Simulation summary

CuZn3W4O16 (P2)
functional: r2SCAN+U
Cu 3d orbital occupancy per atom: 9.1
normalized first moment of the occupied Cu 3d projected density of states about the VBM: -3.43 eV
Zn 3d orbital occupancy per atom: 9.9
normalized first moment of the occupied Zn 3d projected density of states about the VBM: -4.28 eV
W 5d orbital occupancy per atom: 3.0
normalized first moment of the occupied W 5d projected density of states about the VBM: -4.42 eV

Hf2AlC (R-3m)
functional: r2SCAN meta-GGA
real dielectric function ε_1(633 nm): 5.9
imaginary part of the dielectric function at 633 nm: 19

GaAg2Ca2 (Immm)
functional: r2SCAN meta-GGA
real dielectric function ε_1(633 nm): -12
imaginary part of the dielectric function at 633 nm: 11

SrRhIrSn2 (P4/nmm)
functional: r2SCAN meta-GGA
small-sphere absorption in water over the 400–700 nm range: 26 μm²/μm³
small-sphere absorption in water over the 700–1350 nm range: 5.3 μm²/μm³

Ga16Pd7Hf6 (Fm-3m)
functional: r2SCAN meta-GGA
V/N: 16 Å³/atom

InFeKH6 (P312)
functional: r2SCAN meta-GGA
E(VB) − E(VB−1): 0.05 eV

SrY2IrO6 (P21/c)
functional: HSE06 hybrid DFT
size of the largest magnetic moment inside any iridium atomic sphere: 0.52 μ_B

SrRu2Ge3 (Cmcm)
functional: r2SCAN meta-GGA
nearest-neighbour bond length d(Ru–Ge): 2.46 Å
nearest-neighbour bond length d(Sr–Ge): 3.13 Å

W5Sb4 (I4/m)
functional: r2SCAN meta-GGA
mean Bader charge on tungsten atoms: 0.25 e
mean Bader charge on antimony atoms: -0.31 e

Os2K3RbO6 (P-3)
functional: r2SCAN meta-GGA
abs(m_spin) on Os (SOC): 0.69 μ_B
abs(m_spin) on O (SOC): 0.18 μ_B

Ca2SiS4 (Pnma)
functional: r2SCAN shifted to the HSE06 gap
refractive index at 589 nm for light polarized along a: 2.10
refractive index n along [010] at λ = 589 nm: 2.10
index of refraction for c-polarized light (589 nm): 2.13

Fe13Mn3 (Amm2)
functional: r2SCAN meta-GGA
V/N: 12 Å³/atom

WScCa2O6 (C2/m)
functional: r2SCAN+U shifted to the HSE06 gap
RI at 589 nm (vibration direction 60° from a): 2.24
RI at 589 nm (37° from the c axis): 2.31
refractive index at 589 nm in a direction 27° from the b axis: 2.32

CmCr2B6 (Immm)
functional: r2SCAN meta-GGA
free-carrier plasma energy without interband screening: 3.84 eV
minimum Drude plasma frequency over polarization directions: 3.67 eV
lowest plasmon energy ħω_pl: 20.15 eV
fraction of incident sunlight absorbed by an opaque specimen: 45 %
luminous transmittance of a 10 nm thick film: 28 %
width of the hyperbolic frequency range: 0.00 eV

ZnIr2Sc2 (C2/c)
functional: r2SCAN meta-GGA
V/N: 18 Å³/atom

6H-NiRbF3
functional: r2SCAN+U
n-type DOS effective mass: 6.7 mₑ
effective density of states at the conduction band edge at room temperature: 4.4e+20 cm^-3
ΔE to next CB (same spin): 0.00 eV
separation between the spin-up and spin-down conduction band minima: 0.06 eV
hole mass: 31 mₑ
density of states effective mass of holes: 16 mₑ